Calculated properties

With r2SCAN meta-GGA, we obtain for Ti6FeZn (space group I4/mmm) a plasma frequency of 2.98 eV, a rms Fermi velocity of 2.24 ×10⁵ m/s, a resistivity times mean free path of 13.8 ×10⁻¹⁶ Ω m², a lowest plasma frequency of 2.20 eV, a highest plasma frequency of 3.31 eV and a resistivity times mean free path along best axis of 11.7 ×10⁻¹⁶ Ω m².
With r2SCAN meta-GGA, we obtain for PdCu₃Zn₄ intermetallic (space group I4/mmm, #139) a plasma frequency of 7.61 eV, a rms Fermi velocity of 10.7 ×10⁵ m/s, a resistivity times mean free path of 9.35 ×10⁻¹⁶ Ω m², a lowest plasma frequency of 6.45 eV, a highest plasma frequency of 8.13 eV and a resistivity times mean free path along best axis of 8.17 ×10⁻¹⁶ Ω m².
With r2SCAN meta-GGA, we obtain for Sr₃TcO₆ (strontium technetium oxide) (space group P2₁/c, #14) a plasma frequency of 0.61 eV, a rms Fermi velocity of 1.03 ×10⁵ m/s, a resistivity times mean free path of 160 ×10⁻¹⁶ Ω m², a lowest plasma frequency of 0.48 eV, a highest plasma frequency of 0.67 eV and a resistivity times mean free path along best axis of 142 ×10⁻¹⁶ Ω m².
Calculations on Nb₂AuGa₃ intermetallic (space group P6₃/mmc, #194) with r2SCAN meta-GGA yield a plasma frequency of 2.68 eV, a rms Fermi velocity of 4.30 ×10⁵ m/s, a resistivity times mean free path of 30.5 ×10⁻¹⁶ Ω m², a lowest plasma frequency of 2.09 eV, a highest plasma frequency of 3.57 eV and a resistivity times mean free path along best axis of 17.6 ×10⁻¹⁶ Ω m².
With r2SCAN meta-GGA, we obtain for Ni₉InSb₂ (nickel indium antimonide) (space group P4/mmm, #123) a plasma frequency of 2.42 eV, a rms Fermi velocity of 2.83 ×10⁵ m/s, a resistivity times mean free path of 25.0 ×10⁻¹⁶ Ω m², a lowest plasma frequency of 2.03 eV, a highest plasma frequency of 2.59 eV and a resistivity times mean free path along best axis of 21.9 ×10⁻¹⁶ Ω m².
Calculations on Cs₂RbAg₂F₇ (cesium rubidium silver fluoride) (space group I4/mmm, #139) with r2SCAN meta-GGA yield a plasma frequency of 2.20 eV, a rms Fermi velocity of 4.06 ×10⁵ m/s, a resistivity times mean free path of 41.7 ×10⁻¹⁶ Ω m², a lowest plasma frequency of 0.06 eV, a highest plasma frequency of 2.69 eV and a resistivity times mean free path along best axis of 27.8 ×10⁻¹⁶ Ω m².
Calculations on La₂AuGe₃ (lanthanum gold germanide) (space group Fmmm, #69) with r2SCAN meta-GGA yield a plasma frequency of 2.71 eV, a rms Fermi velocity of 4.47 ×10⁵ m/s, a resistivity times mean free path of 34.0 ×10⁻¹⁶ Ω m², a lowest plasma frequency of 2.23 eV, a highest plasma frequency of 2.96 eV and a resistivity times mean free path along best axis of 31.5 ×10⁻¹⁶ Ω m².
Calculations on La₆RhIrIn₂ intermetallic (space group R3̄, #148) with r2SCAN meta-GGA yield a plasma frequency of 2.66 eV, a rms Fermi velocity of 3.32 ×10⁵ m/s, a resistivity times mean free path of 24.8 ×10⁻¹⁶ Ω m², a lowest plasma frequency of 2.63 eV, a highest plasma frequency of 2.71 eV and a resistivity times mean free path along best axis of 24.6 ×10⁻¹⁶ Ω m².
With r2SCAN meta-GGA, we obtain for Ti₅As₃ (titanium arsenide) (space group Pnma, #62) a plasma frequency of 1.63 eV, a rms Fermi velocity of 1.49 ×10⁵ m/s, a resistivity times mean free path of 30.1 ×10⁻¹⁶ Ω m², a lowest plasma frequency of 1.62 eV, a highest plasma frequency of 1.64 eV and a resistivity times mean free path along best axis of 28.1 ×10⁻¹⁶ Ω m².
Calculations on PtCuAg intermetallic (space group P3m1, #156) with r2SCAN meta-GGA yield a plasma frequency of 7.14 eV, a rms Fermi velocity of 9.07 ×10⁵ m/s, a resistivity times mean free path of 8.93 ×10⁻¹⁶ Ω m², a lowest plasma frequency of 5.92 eV, a highest plasma frequency of 7.67 eV and a resistivity times mean free path along best axis of 7.61 ×10⁻¹⁶ Ω m².
Calculations on YRhCuSi₂ (yttrium rhodium copper silicide) (space group I4̄m2, #119) with r2SCAN meta-GGA yield a plasma frequency of 4.98 eV, a rms Fermi velocity of 5.01 ×10⁵ m/s, a resistivity times mean free path of 11.1 ×10⁻¹⁶ Ω m², a lowest plasma frequency of 4.31 eV, a highest plasma frequency of 6.10 eV and a resistivity times mean free path along best axis of 7.82 ×10⁻¹⁶ Ω m².
With r2SCAN meta-GGA, we obtain for ScNiSb2 (space group P4/nmm) a plasma frequency of 4.30 eV, a rms Fermi velocity of 4.88 ×10⁵ m/s, a resistivity times mean free path of 14.7 ×10⁻¹⁶ Ω m², a lowest plasma frequency of 2.93 eV, a highest plasma frequency of 4.84 eV and a resistivity times mean free path along best axis of 11.7 ×10⁻¹⁶ Ω m².
Calculations on CaPt2GeSi (space group P4/nmm) with r2SCAN meta-GGA yield a plasma frequency of 4.81 eV, a rms Fermi velocity of 6.10 ×10⁵ m/s, a resistivity times mean free path of 13.2 ×10⁻¹⁶ Ω m², a lowest plasma frequency of 2.16 eV, a highest plasma frequency of 5.69 eV and a resistivity times mean free path along best axis of 9.40 ×10⁻¹⁶ Ω m².
Calculations on Ti₃Ni₅ intermetallic (space group P4/mmm, #123) with r2SCAN meta-GGA yield a plasma frequency of 3.85 eV, a rms Fermi velocity of 3.59 ×10⁵ m/s, a resistivity times mean free path of 12.4 ×10⁻¹⁶ Ω m², a lowest plasma frequency of 2.24 eV, a highest plasma frequency of 4.44 eV and a resistivity times mean free path along best axis of 9.31 ×10⁻¹⁶ Ω m².
Calculations on Ti₃Ni₃PdAs₄ (titanium nickel palladium arsenide) (space group Pm, #6) with r2SCAN meta-GGA yield a plasma frequency of 0.96 eV, a rms Fermi velocity of 1.64 ×10⁵ m/s, a resistivity times mean free path of 93.7 ×10⁻¹⁶ Ω m², a lowest plasma frequency of 0.76 eV, a highest plasma frequency of 1.06 eV and a resistivity times mean free path along best axis of 72.2 ×10⁻¹⁶ Ω m².
Calculations on Mg₃TaRh₄ intermetallic (space group R3̄m, #166) with r2SCAN meta-GGA yield a plasma frequency of 3.91 eV, a rms Fermi velocity of 5.79 ×10⁵ m/s, a resistivity times mean free path of 19.6 ×10⁻¹⁶ Ω m², a lowest plasma frequency of 3.55 eV, a highest plasma frequency of 4.08 eV and a resistivity times mean free path along best axis of 18.1 ×10⁻¹⁶ Ω m².